First-principles data

1. Zr-Pd-In compound Zr₃Pd₂In in P4/mmm, (110) face, 4.4 Å thick layer: r²SCAN+rVV10 surface energy 1.65 J/m²
2. (110)-oriented Cu₂GeSe₃ surface in Cmc2₁, 11.7 Å thick layer: r2SCAN surface energy 0.34 J/m²
3. FrRuF₆ (francium ruthenium fluoride) in R-3m, (11-20) face, 12.2 Å thick layer: r²SCAN+D3(BJ) surface energy 0.14 J/m²
4. RuRh2Pt in I4/mmm, (100) surface, 7.6 Å film: LDA (remark: doubtful: it includes the strain energy of another functional's geometry) surface energy 3.26 J/m²
5. Ti2PdZn in I4/mmm, (100) surface, 3.8 Å film: r2SCAN surface energy 1.69 J/m²
6. Mg2SeTe in R3m, (11-20) surface, 19.7 Å film: HSE06 surface energy 0.35 J/m²
7. (010)-oriented LaTeO₄F surface in C2/m, 7.6 Å thick layer: HSE06 surface energy 0.33 J/m²
8. Mn-Pt-Zn compound MnPt₂Zn₈ in Immm, (010) face, 10.5 Å thick layer: HSE06 (remark: not the ground state; doubtful: it includes the strain energy of another functional's geometry) surface energy 0.79 J/m²
9. Ta2NbVN4 in P-6m2, (11-20) surface, 5.8 Å film: r2SCAN surface energy 3.04 J/m²
10. Ba2InPbP in P21/m, (010) surface, 7.1 Å film: PET-MAD-S 1.6 (machine-learned potential) surface energy 0.63 J/m²
11. Zn₂InSb₂ (zinc indium antimonide) in P-3m1, (10-11) face, 13.4 Å thick layer: HSEsol (remark: doubtful: it includes the strain energy of another functional's geometry) surface energy 0.38 J/m²
12. VPd2Au2 in I4/mmm, (110) surface, 3.9 Å film: r2SCAN surface energy 1.61 J/m²